With GGA-PBEsol, we obtain for Ag substituting for Co in PtCoO2 (R-3m) (1 in 7) an a-axis lattice constant of 2.848 angstrom, a unit cell dimension c of 17.87 angstrom, an average distance from the impurity site to the 6 nearest atoms of 2.104 angstrom and a relative change in volume per atom of 3.704 %.
With PBE0@PBE, we obtain for the (010) surface of Ge5SSeTe3 (Cm) (4.1 Å film) an electron affinity of 3.4 eV.
With r2SCAN meta-GGA, we obtain for the (100) surface plane of lanthanum palladium antimonide LaPd₂Sb₂ (P4/nmm) (6.9 Å thick film) a WF of 4.1 eV.
With GGA-PBEsol, we obtain for a WMoGeSi₃(010) slab (Amm2) (4.6 Å thick film) a surface energy per unit area of 2.2 J/m^2.